Simulation summary

| Crystal | Symmetry | Theory | Average nearest-neighbor distance at the 12-coordinate Ru site [angstrom] |
|---|---|---|---|
| monoclinic Co-Ru-Al compound Co4Ru3Al | No. 8 | PBEsol | 2.622 |
| monoclinic Fe-Ru-Co-Pt compound FeRu2Co2Pt4 | No. 8 | r2SCAN | 2.699 |